Task: estimate the r2SCAN+rVV10 result for a polar o-phase (Pca21) Hf0.5Zr0.5O2 (101) film with 8 layers of metal ions and vacuum on both sides (polar axis c, Hf and Zr in alternate planes, with 1 × (O added as a peroxide) on each face per 37 Å² cell) (remark: not checked against measurements; it may have no barrier to the lower form; only metastable).
Answer: average M–O_3c bond length on the negative polar face 2.11 Å, mean Bader charge q_B of oxygen with 3 cation neighbours at the negatively polarised face -1.30 e, mean bond length of peroxide O bound to 1 cation (at the polarization's negative face) 2.00 Å and mean Bader charge of peroxide O bound to 1 cation (at the polarization's negative face) -0.62 e